Q: What does r2SCAN+rVV10 with HSE06 band edges give for Nb₃Pt(110) (Pm-3n)/KZnF₃(110) (Pm-3m) (remark: this method failed a lab check: a barrier's change between two metals on one substrate)?
A: The n-SBH is 2.09 eV and the p-SBH is 4.28 eV.

Q: What does r2SCAN+rVV10 with HSE06 band edges give for TiH₂(101) (I4/mmm)/Ba₂PCl(0001) (R-3m) (remark: this method failed a lab check: a barrier's change between two metals on one substrate)?
A: The n-SBH is 1.26 eV and the p-SBH is 0.555 eV.